First-principles data

## KYHg2F8 [Pmmm]
r2SCAN results
b-axis hole mass m_h,b: 5.7 mₑ
hole effective mass along the a axis: 26 mₑ
hole effective mass along [001]: 27 mₑ

## C6H10Br2HgN2S4 [P-1]
r2SCAN+rVV10 results
hole mass 14° off the (010) normal: 5.9 mₑ
hole effective mass at 10° from the a axis: 10 mₑ
hole effective mass at 14° from the normal to the ab plane: 16 mₑ

## NiGa2Se4 [P1]
r2SCAN results
effective hole mass along a direction tilted 17° from the normal to the b–c plane: 1.6 mₑ
effective mass of holes at an angle of 5° to [111]: 2.0 mₑ
effective mass of holes at an angle of 26° to [01−1]: 2.4 mₑ

## Cu(C3H4O3N)2·2H2O [P-1]
r2SCAN+rVV10 results
hole effective mass at 4° from the a axis: 8.8 mₑ
hole mass 9° off the (010) normal: 48 mₑ

## Sr2BiRhO6 [C2/m]
r2SCAN results
b-axis hole mass m_h,b: 1.7 mₑ
hole effective mass at 9° from the normal to the ab plane: 1.7 mₑ
hole effective mass at 9° from the a axis: 2.7 mₑ

## Ba5(O2)(PO4)3 [P63/m]
r2SCAN results
hole effective mass along [001]: 18 mₑ

## C8H10N4OS2 [P21]
r2SCAN+rVV10 results
hole effective mass along the a axis: 1.3 mₑ
b-axis hole mass m_h,b: 2.9 mₑ

## Sr3InP3 [Cmce]
r2SCAN+rVV10 results
hole effective mass along [001]: 0.43 mₑ
hole effective mass along the a axis: 1.2 mₑ
b-axis hole mass m_h,b: 1.9 mₑ

## KAgMnCl4 [P21/m]
r2SCAN+U+rVV10 results
b-axis hole mass m_h,b: 1.4 mₑ
hole effective mass along the a axis: 19 mₑ

## Sr2CuGe2O7 [P-421m]
r2SCAN results
effective mass of holes in the a–b plane: 7.3 mₑ

## C12H19N3O5 [C2]
r2SCAN+rVV10 results
b-axis hole mass m_h,b: 4.8 mₑ
hole effective mass at 12° from the normal to the ab plane: 31 mₑ

## Cs2AgNbS4 [Fddd]
r2SCAN+rVV10 results
hole effective mass along the a axis: 0.90 mₑ
b-axis hole mass m_h,b: 3.8 mₑ
hole effective mass along [001]: 37 mₑ